DFT results

TiZrHfN3 (P3m1) | LAK (remark: doubtful: it includes the strain energy of another functional's geometry) | E_f: -1.8 eV/atom
WTiO5 (I4mm) | PBE | E_f: -2.4 eV/atom
Pb2PdZr (P4/nmm) | PET-MAD-S 1.6 (machine-learned potential) | E_f: -0.3 eV/atom
WN (P63mc) | PBE | E_f: -0.1 eV/atom; vs measured: WN (δ, WC-type, P-6m2): formation enthalpy = -24.5 kJ/mol, or -0.127 eV/atom (298 K)
ZnBe3S2Te2 (R3m) | r2SCAN | E_f: -0.7 eV/atom
Hf2Si4C3Ge3 (P3m1) | PBEsol | E_f: 0.1 eV/atom
Al2GaIn2Sb5 (Cm) | PET-OMAD-S (machine-learned potential) | E_f: -0.1 eV/atom
RuNiSi4 (R-3m) | SevenNet-0 (machine-learned potential) | E_f: -0.4 eV/atom
rutile hafnium oxide | r2SCAN (remark: doubtful: it includes the strain energy of another functional's geometry) | E_f: -3.9 eV/atom; vs measured: HfO2 (phase not stated): formation enthalpy = -1140 kJ/mol, or -3.94 eV/atom (298 K)
SnMoSe3Te, sheet | PBEsol | E_f: -0.2 eV/atom
Hg6Cd2S7Se (Cm) | PBEsol | E_f: -0.3 eV/atom
AuAgSr2Sb2 (P-6m2) | PET-OMat-S (machine-learned potential) | E_f: -0.8 eV/atom